CH3CCH2 on the Ni/Si-terminated NiSi(010) surface (b < a < c setting) was studied in rev-vdW-DF2, where its shortest C–Si bond length between adsorbate and surface equals 1.84 Å, its shortest C–Ni bond length between adsorbate and surface equals 2.14 Å, its maximum C–H bond distance in the adsorbate equals 1.11 Å and its internal C-C bond length of the adsorbate equals 1.51 Å.
Within rev-vdW-DF2, adsorbed CH2C(CH)N on Co/Si-terminated CoSi2(110) is found to have a shortest C–Si bond length between adsorbate and surface of 1.89 Å, a shortest C–Co bond length between adsorbate and surface of 2.02 Å, a shortest N–Si bond length between adsorbate and surface of 1.84 Å, a maximum C–H bond distance in the adsorbate of 1.14 Å, an internal C-C bond length of the adsorbate of 1.48 Å and a length of the C–N bond in the adsorbed state of 1.33 Å.
Within rev-vdW-DF2, CH3 adsorbed on Si-terminated C54-TiSi2(111) precovered with 10.3 CH3 per nm² (slab cell with a surface area of 1.36 nm²) (remark: the surface itself rearranges; the layer rearranges into a lower form than its reference; the layer has a lower arrangement that the search missed; may include a further rebuilding of the surface) is found to have a shortest C–Si bond length between adsorbate and surface of 1.94 Å, a shortest C–Ti bond length between adsorbate and surface of 2.63 Å, a shortest H–Ti bond length between adsorbate and surface of 2.14 Å and a maximum C–H bond distance in the adsorbate of 1.12 Å.
Within rev-vdW-DF2, CHCHC adsorbed on Si-terminated Mo5Si3(110) is found to have a shortest C–Si bond length between adsorbate and surface of 1.87 Å, a shortest C–Mo bond length between adsorbate and surface of 2.10 Å, an internal C-C bond length of the adsorbate of 1.42 Å and a length of the C–H bond in the adsorbed state of 1.10 Å.
Within rev-vdW-DF2, adsorbed C atom on the Si-terminated (111) surface of NiSi2 carrying 15.6 preadsorbed Si per nm² (slab cell with a surface area of 1.15 nm²) (remark: the surface itself rearranges; an adsorbed state may be short-lived) is found to have a shortest C–Si bond length between adsorbate and surface of 1.79 Å.